First-principles data

Calculations on Ni substituting for Pd in Mg5PdZn2 (space group Fmmm) (1 in 4) with HSE yield a density of states within about 0.4 eV of the Fermi level of 0.281 states/eV per atom.
With HSE12, we obtain for a Ga<sub>2</sub>IrBa(11-20) slab (space group R-3m) (8.6 Å film) a density of states within about 0.2 eV of the Fermi level of 0.484 states/eV per atom.
With PET-OMat-S+D3(BJ) (machine-learned potential), we obtain for a CdSiSb<sub>2</sub>(110) slab (space group I-42d) (6.7 Å film) a surface energy of 0.57 J/m2.
Calculations on nickel tungsten oxide (space group C2/m) with PBEsol+DMFT yield a largest lasting moment of a d shell in the paramagnet of 1.850 μB and a largest instantaneous moment of a d shell of 1.899 μB.
With MACE-MPA-0 (machine-learned potential), we obtain for rock-salt indium(II) selenide (space group Fm-3m) a shear modulus (Hill average) of 16.20 GPa, a Young's modulus (Hill average) of 42.02 GPa, an elastic constant C11 of 69.11 GPa, an elastic constant C12 of 17.16 GPa, an elastic constant C44 of 11.70 GPa and a Poisson's ratio (Hill average) of 0.297.
With HSE, we obtain for P substituting for N (site 3 of 5) in Ga7AlN5As3 (space group P1) (1 in 10) (remark: doubtful: it includes the strain energy of another functional's geometry) a substitution energy of -0.08 eV.
Calculations on an AlAg(100) slab (space group P4/mmm) (4.3 Å film) with r²SCAN+SOC yield a density of states within about 0.2 eV of the Fermi level of 0.357 states/eV per atom.
Calculations on a substitutional niobium impurity at the hafnium site (site 3 of 3) in ordered Hf<sub>0.75</sub>Ti<sub>0.25</sub>O<sub>2</sub> (space group Pm) (1 in 12) with r²SCAN (remark: doubtful: two programs disagree under PBEsol) yield a substitution energy of 2.93 eV.